DFT results

Within r2SCAN + T-matrix, the O_i defect in cubic carbon (C) (space group Fd-3m, #227) (neutral charge state) (remark: not checked against measurements; rough, as an atom is too loosely held to be harmonic) is found to have a phonon-scattering resonance frequency f_res of 3.6 THz.

P on C's site in 3C-SiC (space group F-43m) (charge +1) was studied in HSE06 (partly with r2SCAN force constants) + T-matrix (remark: not checked against measurements; the defect's scattering is probably a little low; a weak resonance can come from the cell's size), where its phonon-scattering resonance frequency f_res equals 7.3 THz.